At the optB88-vdW//r2SCAN+rVV10 level, the reaction [C4H9O3P]H* + Ru(EtCp)(dmpd) → [C4H9O3P]Ru(EtCp)* + Hdmpd (Ru(EtCp)(dmpd) = (2,4-dimethylpentadienyl)(ethylcyclopentadienyl)ruthenium) at a full inhibitor layer of butylphosphonic acid (bound by BuPO3H2 + OH* → PC4H10O3* + H2O; 3.4 per nm²), less one molecule per cell, on amorphous SiO2 with 4.1 OH per nm² (1.45 nm² cell) (remark: not checked against measurements; from a constrained structure, not a true saddle; one patch of a glass that a learned potential made; the slab has a lower form) shows an apparent activation energy relative to the separated reactants of -0.46 eV and a transition-state energy relative to the adsorbed state of 0.86 eV.

According to rev-vdW-DF2//r2SCAN+rVV10, the reaction [C6H5O]* + MoO2Cl2 → Cl* + [C6H5O]MoO2Cl at a full inhibitor layer of phenol (bound by phenol → C6H5O* + H*; 1.7 per nm²) on amorphous Si₃N₄ surface with 4.3 NH₂ nm⁻² and 4.3 NH nm⁻² (A = 1.16 nm² per cell) (remark: not checked against measurements; its edge-sharing tetrahedra may be unusually reactive; one patch of a glass that a learned potential made; the slab has a lower form) has an apparent activation energy relative to the separated reactants of 0.75 eV, a transition-state energy relative to the adsorbed state of 1.93 eV, a reaction energy to the adsorbed products, relative to the separated reactants of -0.42 eV and a ΔE, separated reactants → separated products of 0.42 eV.

According to r2SCAN+rVV10, the reaction Hf(NMe2)4 → C8H23HfN4* + H* (by C-H scission; Hf(NMe2)4 = tetrakis(dimethylamido)hafnium) at a full inhibitor layer of bis(dimethylamino)dimethylsilane (bound by SiMe2(NMe2)2 → SiC6H17N2* + ½ H2; 1.9 per nm²) on bare Ru(0001) (1.57 nm² cell) (remark: not checked against measurements; the inhibitors move aside, over an unknown barrier) has an apparent activation energy relative to the separated reactants of 0.43 eV, a transition-state energy relative to the adsorbed state of 1.17 eV, an increase in TS energy caused by the inhibitor, relative to the uninhibited surface, each at its best site of 4.01 eV and a reaction energy to the adsorbed products, relative to the separated reactants of -0.20 eV.

According to r2SCAN+rVV10, the reaction Mo(CO)6 → Mo(CO)5* + CO* at a full inhibitor layer of trimethoxy(propyl)silane (bound by Si(nPr)(OMe)3 → SiC5H13O2* + CH2O* + ½ H2; 2.0 per nm²), less one molecule per cell, on bare tungsten(110) (A = 1.48 nm² per cell) (remark: not checked against measurements; from a constrained structure, not a true saddle; the reference layer relaxed to a lower form) has an apparent activation energy relative to the separated reactants of -4.84 eV and an increase in TS energy caused by the inhibitor, relative to the uninhibited surface, each at its best site of 0.76 eV.

At the HSE06-D3(BJ)//r2SCAN+rVV10 level, the reaction O-H* + Hf(OtBu)4 → O-Hf(OtBu)3* + tBuOH (Hf(OtBu)4 = tetrakis(tert-butoxo)hafnium) on amorphous Al₂O₃ surface with an OH density of 7.2 nm⁻² (A = 2.22 nm² per cell) (remark: r2SCAN+rVV10 missed its lab check on barriers; an approximate top, which may be no true saddle; one patch of a glass that a learned potential made; other bonds change too; the slab has a lower form) shows an apparent activation energy relative to the separated reactants of -1.95 eV.

At the optB88-vdW//r2SCAN+rVV10 level, the reaction O-H* + HfI4 → O-HfI3* + HI at a full inhibitor layer of butylphosphonic acid (bound by BuPO3H2 + OH* → PC4H10O3* + H2O; 3.3 per nm²), less one molecule per cell, on amorphous HfO₂ surface with an OH density of 6.7 nm⁻² (A = 1.19 nm² per cell) (remark: not checked against measurements; from a constrained structure, not a true saddle; one patch of a glass that a learned potential made; the products lie above the transition state) shows an apparent activation energy relative to the separated reactants of -0.62 eV and an increase in TS energy caused by the inhibitor, relative to the uninhibited surface, each at its best site of 1.36 eV.